Calculated properties

Calculations on Al3NPAs(11-20) surface (space group P3m1, No. 156) (7.3 Å thick) with LAK (remark: doubtful: it includes the strain energy of another functional's geometry) yield a surface energy per unit area of 0.37 J m⁻².